DFT results

Formula & Space group & Theory & Remark & Density of states within about 0.2 eV of the Fermi energy [states/eV per atom] \\
\hline
In$_2$SbBi & P4mm & revTPSS & doubtful & 0.327 \\